Simulation summary

Within GGA-PBE, rhombohedral La2 Mg1 Mo1 O6 (space group R-3) is found to have a formation energy from the elements of -2.8 eV atom⁻¹.